DFT results

When WMo3Te8 [Pmm2] (+2% uniaxial strain along [100], other dimensions held) is calculated with rev-vdW-DF2, the nearest-neighbor distance averaged over all atoms is 2.732 angstrom, the shortest Te–neighbor distance in the first coordination shell is 2.731 angstrom and the longest center-to-vertex distance in the Te coordination polyhedron is 2.747 angstrom.
We ran CHGNet 0.3.0 (machine-learned potential) on an isolated sheet of GeSSe (uniaxial strain εyy = +1.2%, y in-plane and ⊥ shortest lattice vector) and found that its E(ε) − E(0) is 0.691 meV atom⁻¹ and its 2D uniaxial stress σ (positive in tension) is 0.382 N/m.
We ran PBEsol on KLiTa2O6 [R3] (-0.75% biaxial strain in the (0001) plane) and found that its lowest zone-centre optic mode frequency (negative when imaginary) is 59.62 1/cm, its average high-frequency dielectric constant is 5.106, its directionally averaged long-wavelength refractive index is 2.260 and its linear birefringence (e-ray index minus o-ray index) is -0.014.
We ran r2SCAN on Al3AsBiSb [P3m1] (remark: doubtful: the gap is so narrow that the bands may be inverted) and found that its directionally averaged hole effective mass (harmonic mean) is 0.130 m₀.
When Ga3InTe4 [P3m1] is calculated with PBE+D3(BJ) (remark: doubtful: the gap is so narrow that the bands may be inverted), the electron effective mass m* is 0.35 m₀.
When unstrained Mg (hcp, P63/mmc) is measured, the highest zone-centre phonon is 7.23 THz (290 K, Γ3+ mode, from force-constant fit to measured phonon data). We ran PBEsol on hcp Mg (under biaxial strain of +3% in the (10-10) plane, other dimensions fixed) (remark: without LO-TO splitting) and found that its top zone-centre optical mode is 230 1/cm.
When Tl2SiF6 [Fm-3m] is calculated with LDA, the enthalpy of formation is -2.77 eV/atom.
Experiment gives unstrained PbSe (halite, Fm-3m) a hole mass of 0.34 m_e. When rocksalt PbSe [Fm-3m] ((001) biaxial strain, ε = -1.6%) is calculated with PBE, the directionally averaged hole effective mass (harmonic mean) is 0.114 m₀, the E(ε) − E(0) is 6.548 meV atom⁻¹ and the average in-plane stress (tensile positive) is -2.242 GPa.